| formula | symmetry | system | method | remark | result | observed |
|---|---|---|---|---|---|---|
| RhFeRbF6 | Imma, no. 74 | - | PBE+U | - | magnetic moment 0.0 μB/atom | - |
| SnSSe | Cm | +2% biaxial strain in the (001) plane | LDA | doubtful | hole conductivity effective mass (directional harmonic mean) 0.440 m_0 | - |
| GaIn2SeS3 | P3m1, no. 156 | uniaxially strained by +3% along [11-20] | r2SCAN+D3(BJ) | - | N(E) within ~0.2 eV of E_F 0.430 states/eV per atom; strain energy per atom 1.905 meV/atom; uniaxial stress (+ tensile, − compressive) 0.864 GPa | - |
| LiSbS2 | C2/c, no. 15 | - | GGA-PBEsol | doubtful | energy relative to the P-3m1 phase -62.99 meV/atom | - |
| ordered W0.75Mo0.25S3 | P4/mmm, no. 123 | - | PET-MAD-S 1.6 (machine-learned potential) | - | average volume per atom 25 Å³/atom | - |
| Au2Ag2PF | P4mm, no. 99 | at 10 GPa | optB88-vdW | - | N(E) within ~0.2 eV of E_F 0.365 states/eV per atom | - |
| TiPtAl2 | Pmc21 | - | PET-OMat-S (machine-learned potential) | - | E_f -0.6 eV/atom | - |
| Ga6AlP7 | R3m | +3% uniaxial strain along [11-20] | GGA-PBE | - | a-axis lattice constant 3.897 angstrom; unit-cell parameter c 66.42 angstrom; density ρ 3.706 g/cm^3; average nearest-neighbor distance 2.384 angstrom; minimum distance from Al to its nearest neighbors 2.381 angstrom; longest Al bond length in the first coordination shell 2.405 angstrom | - |
| AlB6N7 | Fmm2, no. 42 | - | PBE+D3(BJ) | - | hole conductivity effective mass (directional harmonic mean) 1.149 m_0 | - |
| Sc3PbC | Pm-3m | - | r²SCAN | - | N(E) within ~0.2 eV of E_F 0.501 states/eV per atom | - |
| AlB2-type HfB2 | - | uniaxially strained by +1.6% along [0001] | LDA | - | N(E) within ~0.2 eV of E_F 0.098 states/eV per atom; strain energy per atom 2.862 meV/atom; uniaxial stress (+ tensile, − compressive) 6.785 GPa | - |
| WSnO5 | Pm, no. 6 | uniaxially strained by -3.6% along [001] | GGA-PBE | - | strain energy per atom 5.832 meV/atom; uniaxial stress (+ tensile, − compressive) -3.505 GPa | - |
| MoSSe | P-3m1 | - | SCAN | doubtful: it includes the strain energy of another functional's geometry | E_f -0.8 eV/atom | - |
| CuSrBaO3 | Imm2, no. 44 | -2.25% biaxial (001) strain at constant perpendicular cell length | GGA-PBEsol | - | average nearest-neighbor distance 2.139 angstrom; minimum distance from O to its nearest neighbors 1.902 angstrom; longest O bond length in the first coordination shell 1.971 angstrom | - |
| AlBN2 | Pmmn, no. 59 | at 4 GPa | rev-vdW-DF2 | without LO-TO splitting | highest Γ-point phonon frequency 1225 1/cm | - |
| orthorhombic TiBaO3 | - | (001) biaxial strain, ε = -0.8% | PBE0 | doubtful: the step to a band edge, which was taken from another method's bands, may not hold here | calculated energy band gap 4.3 eV | TiBaO3 (P4mm): band gap = 3.3 eV (n-type) |
| ordered Sn0.2Ge0.8S0.2Se0.8 | C2/m, no. 12 | (001) biaxial strain, ε = +1.5% | GGA-PBEsol | - | a-axis lattice constant 13.31 angstrom; b-axis length 4.011 angstrom; unit-cell parameter c 9.619 angstrom; density ρ 5.625 g/cm^3; average nearest-neighbor distance 2.741 angstrom; minimum distance from Sn to its nearest neighbors 2.876 angstrom | - |
| Pb2HfTiO6 | I4mm | - | GGA-PBEsol | - | E_f -2.5 eV/atom | - |
| InSc5N6 | P2/m, no. 10 | - | WC | - | calculated energy band gap 0.4 eV | - |
| TiVHfO6 | P3m1, no. 156 | at 10 GPa | GGA-PBEsol | - | N(E) within ~0.2 eV of E_F 0.265 states/eV per atom; spin polarization P close to the Fermi level 100 %; maximum spin magnetic moment on a single atom 1.158 Bohr magnetons | - |
| CuS2 | Pnnm, no. 58 | - | r2SCAN+D3(BJ) | doubtful: it includes the strain energy of another functional's geometry | E_f -0.3 eV/atom | - |
| Zr3WRu2Si3 | Amm2 | +3% biaxial strain in the (001) plane | PET-OMAD-S (machine-learned potential) | - | average volume per atom 16 Å³/atom | - |
| P2Se3 | - | nanosheet | GGA-PBE | doubtful: it relaxed to a cell whose proportions differ from the given one's by over 8% | m_e* 1.23 m_0 | - |
| B2 MgLi | Pm-3m, no. 221 | - | GGA-PBEsol | without LO-TO splitting | highest Γ-point phonon frequency 324 1/cm | - |